1. NiPt6In (space group P4/mmm), +2% biaxial (100) strain at constant perpendicular cell length: r²SCAN D(E) averaged from about 0.2 eV below to about 0.2 eV above E_F 1.306 states/eV per atom, energy relative to the unstrained structure 18.08 meV atom⁻¹, direction-averaged in-plane stress σ_ip (positive for tension) 8.903 GPa
2. Heusler MnCo2Ge, +3% biaxial (001) strain at constant perpendicular cell length: MS-PBEl D(E) averaged from about 0.2 eV below to about 0.2 eV above E_F 0.374 states/eV per atom, mean magnitude of the group velocity on the Fermi surface 4.535 10⁵ m/s, spin polarization near the Fermi level 87.99 %, max. atomic spin moment m_s 3.220 μ_B, energy relative to the unstrained structure 25.51 meV atom⁻¹, direction-averaged in-plane stress σ_ip (positive for tension) 11.47 GPa; vs lab value: unstrained MnCo2Ge (Fm-3m): ordered moment 3.61 μB (for Mn, spin moment, neutron scattering)
3. In2CoSn (space group P6_3/mmc): WC D(E) averaged from about 0.2 eV below to about 0.2 eV above E_F 0.687 states/eV per atom, spin polarization near the Fermi level -5.49 %, max. atomic spin moment m_s 0.725 μ_B
4. Nb4W5Mo (space group P4/mmm): WC D(E) averaged from about 0.2 eV below to about 0.2 eV above E_F 0.501 states/eV per atom
5. CaPdAu (space group Imma): HISS D(E) averaged from about 0.2 eV below to about 0.2 eV above E_F 0.234 states/eV per atom
6. Y4SnSiS2 (space group I-4m2): GGA-PBEsol D(E) averaged from about 0.2 eV below to about 0.2 eV above E_F 0.251 states/eV per atom
7. Sr2RhAl (space group R3m): HSE D(E) averaged from about 0.2 eV below to about 0.2 eV above E_F 0.497 states/eV per atom, mean magnitude of the group velocity on the Fermi surface 5.063 10⁵ m/s, polycrystalline shear modulus in the Voigt-Reuss-Hill approximation 8.33 GPa, Young's modulus (Voigt–Reuss–Hill average) 22.70 GPa, elastic modulus C11 58.81 GPa, elastic modulus C12 38.85 GPa
8. Rh4Co2In2BC (space group I4/mmm): GGA-PBEsol D(E) averaged from about 0.2 eV below to about 0.2 eV above E_F 0.591 states/eV per atom, spin polarization near the Fermi level -37.79 %, polycrystalline shear modulus in the Voigt-Reuss-Hill approximation 97.72 GPa, Young's modulus (Voigt–Reuss–Hill average) 256.0 GPa, elastic modulus C11 343.3 GPa, elastic modulus C12 207.7 GPa
9. Ag5Si (space group Amm2), uniaxial strain ∥ [100]: +3%: LDA D(E) averaged from about 0.2 eV below to about 0.2 eV above E_F 0.305 states/eV per atom
10. IrCoNi2Al4 (space group I4mm): LDA D(E) averaged from about 0.2 eV below to about 0.2 eV above E_F 0.508 states/eV per atom
11. ZrNiAs (space group Cmcm): TASK D(E) averaged from about 0.2 eV below to about 0.2 eV above E_F 0.664 states/eV per atom
12. CoB (space group Pnma), -0.75% biaxial strain parallel to (100): GGA-PBEsol D(E) averaged from about 0.2 eV below to about 0.2 eV above E_F 0.218 states/eV per atom, energy relative to the unstrained structure 1.510 meV atom⁻¹, direction-averaged in-plane stress σ_ip (positive for tension) -3.914 GPa
13. NbRu2Ni (space group P4/mmm): r²SCAN D(E) averaged from about 0.2 eV below to about 0.2 eV above E_F 0.786 states/eV per atom, mean magnitude of the group velocity on the Fermi surface 4.484 10⁵ m/s
14. Zr4AlSiC2 (space group P-6m2), keeping the Zr4GaSiC2 lattice: GGA-PBEsol D(E) averaged from about 0.2 eV below to about 0.2 eV above E_F 0.371 states/eV per atom
15. CoAl6Ge2 (space group P-6): SCAN D(E) averaged from about 0.2 eV below to about 0.2 eV above E_F 0.307 states/eV per atom
16. ZrSc2Ti3Sn3 (space group Amm2): HISS (remark: doubtful: it relaxed to a cell whose proportions differ from the given one's by over 8%) D(E) averaged from about 0.2 eV below to about 0.2 eV above E_F 0.654 states/eV per atom
17. ScTe (space group P6_3/mmc), +1.5% biaxial strain parallel to (10-10): optB88-vdW D(E) averaged from about 0.2 eV below to about 0.2 eV above E_F 0.648 states/eV per atom, energy relative to the unstrained structure 3.878 meV atom⁻¹, direction-averaged in-plane stress σ_ip (positive for tension) 1.517 GPa
18. MgNb2B6 (space group P6/mmm): HSE03 D(E) averaged from about 0.2 eV below to about 0.2 eV above E_F 0.136 states/eV per atom
19. PdPb3P4 (space group I-42m): r²SCAN D(E) averaged from about 0.2 eV below to about 0.2 eV above E_F 0.233 states/eV per atom
20. Lu2TeS (space group R3m): HSE D(E) averaged from about 0.2 eV below to about 0.2 eV above E_F 0.139 states/eV per atom, polycrystalline shear modulus in the Voigt-Reuss-Hill approximation 52.67 GPa, Young's modulus (Voigt–Reuss–Hill average) 130.9 GPa, total-energy difference E − E_R-3m -44.05 meV atom⁻¹, polycrystalline Poisson's ratio ν (Hill average) 0.243, isotropic aggregate V_P 4.117 km/s
21. La2Au6Tl (space group P-3m1), on the lattice of La2Au6Al: vdW-DF3-opt2 D(E) averaged from about 0.2 eV below to about 0.2 eV above E_F 0.437 states/eV per atom
22. Hf3NbCN2 (space group Imm2), uniaxial strain ∥ [001]: -0.5%: GGA-PBEsol D(E) averaged from about 0.2 eV below to about 0.2 eV above E_F 0.442 states/eV per atom, energy relative to the unstrained structure 0.466 meV atom⁻¹, uniaxial stress (tension positive) -2.076 GPa
23. MnFeCoNi (space group R3m), +1.5% biaxial strain in the (0001) plane: GGA-PBEsol D(E) averaged from about 0.2 eV below to about 0.2 eV above E_F 1.401 states/eV per atom, mean magnitude of the group velocity on the Fermi surface 2.459 10⁵ m/s, spin polarization near the Fermi level -9.06 %, max. atomic spin moment m_s 2.200 μ_B, energy relative to the unstrained structure 7.341 meV atom⁻¹, direction-averaged in-plane stress σ_ip (positive for tension) 7.154 GPa
24. CaNiSi2 (space group P6_3/mmc), uniaxial strain ∥ [0001]: +2%: mTASK D(E) averaged from about 0.2 eV below to about 0.2 eV above E_F 0.255 states/eV per atom